Calculations on ZrSe2 (R3m) (on the lattice of MoSe2) with LDA yield a density of electronic states g(E) within roughly 0.2 eV on either side of the Fermi level of 0.531 states/eV per atom and a mean carrier speed at the Fermi energy of 2.922 10⁵ m/s.
Calculations on Cs$_{2}$TeO$_{2}$F$_{4}$ (No. 139) with r²SCAN (remark: doubtful) yield a m$_{h}$* (harmonic average over directions) of 4.127 mₑ.